{"compound": "quartz (silica)", "space_group": "P3221, #154", "system": "Ag_i, charge 0, spin 1/2, about C2 symmetry, nucleus: O with 2 Si at 1.62 Å, 4.57 Å from the atom with the most spin, mean of 2 alike", "method": "HSE06", "remark": "this charge is never the stable one", "site-projected net spin of p character (PAW sphere) [electrons]": 0.004}